Computed values

gaseous Hf(OH)2, name: dihydroxohafnium | ωB97M-V//ωB97X-D3(BJ) | hafnium 6s content of the orbital vacated by vertical electron removal: 70 % | hafnium 5d content of the orbital vacated by vertical electron removal: 25 % | fraction of the orbital vacated by vertical ionization not spanned by the occupied free-atom shells: 4 % | r.m.s. radius of the orbital that loses an electron on vertical ionisation: 1.8 Å
gaseous HfOF, name: fluorooxohafnium | ωB97M-V//ωB97X-D3(BJ) | hafnium 6s content of the orbital vacated by vertical electron removal: 68 % | hafnium 5d content of the orbital vacated by vertical electron removal: 20 % | fraction of the orbital vacated by vertical ionization not spanned by the occupied free-atom shells: 11 % | r.m.s. radius of the orbital that loses an electron on vertical ionisation: 1.8 Å
gaseous HfCl(NMe2), name: chloro(dimethylamido)hafnium | ωB97M-V//ωB97X-D3(BJ) (remark: the spin-orbit correction may lower a closed shell slightly too much) | hafnium 6s content of the orbital vacated by vertical electron removal: 60 % | hafnium 5d content of the orbital vacated by vertical electron removal: 33 % | fraction of the orbital vacated by vertical ionization not spanned by the occupied free-atom shells: 5 % | r.m.s. radius of the orbital that loses an electron on vertical ionisation: 1.8 Å
gaseous HfBr2, name: hafnium dibromide | ωB97M-V//ωB97X-D3(BJ) (remark: spin-contaminated) | hafnium 6s content of the orbital vacated by vertical electron removal: 54 % | hafnium 5d content of the orbital vacated by vertical electron removal: 42 % | fraction of the orbital vacated by vertical ionization not spanned by the occupied free-atom shells: 5 % | r.m.s. radius of the orbital that loses an electron on vertical ionisation: 1.7 Å
gaseous HfOI, name: iodooxohafnium | ωB97M-V//ωB97X-D3(BJ) | hafnium 6s content of the orbital vacated by vertical electron removal: 59 % | hafnium 5d content of the orbital vacated by vertical electron removal: 25 % | iodine 5p content of the orbital vacated by vertical electron removal: 4 % | fraction of the orbital vacated by vertical ionization not spanned by the occupied free-atom shells: 10 % | r.m.s. radius of the orbital that loses an electron on vertical ionisation: 1.9 Å
gaseous Hf(OMe)2, name: dimethoxohafnium | ωB97M-V//ωB97X-D3(BJ) | hafnium 6s content of the orbital vacated by vertical electron removal: 69 % | hafnium 5d content of the orbital vacated by vertical electron removal: 25 % | r.m.s. radius of the orbital that loses an electron on vertical ionisation: 1.9 Å
gaseous HfEtCl, name: chloro(ethyl)hafnium | ωB97M-V//ωB97X-D3(BJ) (remark: the spin-orbit correction may lower a closed shell slightly too much) | hafnium 6s content of the orbital vacated by vertical electron removal: 55 % | hafnium 5d content of the orbital vacated by vertical electron removal: 36 % | fraction of the orbital vacated by vertical ionization not spanned by the occupied free-atom shells: 5 % | r.m.s. radius of the orbital that loses an electron on vertical ionisation: 1.8 Å